First-principles data

When a sheet of Au2Te2Se is calculated with HSE06, the calculated band gap is 0.00 eV.
When Ga₂TeSe (P6̄m2, hexagonal) (P6̄m2 configuration, 5% heteroatomic pairs) is calculated with PBE+rVV10L (remark: doubtful: it includes the strain energy of another functional's geometry), the formation energy is -0.41 eV per atom.
When AlRu₂Nb (P4/mmm, tetragonal) (-1.2% strain applied along the [100] axis) is calculated with PBEsol, the N(E) within ~0.2 eV of EF is 0.314 states/eV per atom.
We ran MACE-MPA-0 (machine-learned potential) on SrPCl (I4mm, tetragonal) and found that its formation energy is -0.95 eV per atom.